Within PBE+U, KSbCrO4 (space group R-3) is found to have a largest atomic spin magnetic moment of 2.940 μB.